Calculated properties

hexagonal SrCa₂Cu₆ (P6/mmm, hexagonal)
functional: r²SCAN
quadrupole coupling size (Ca): 1.32 MHz
highest NQR line (Ca): 0.284 MHz
field gradient Vzz (Cu): 3.94 ×10²¹ V/m²
field gradient's asymmetry (Cu): 0.36
quadrupole coupling size (Cu): 20.9 MHz
highest NQR line (Cu): 10.7 MHz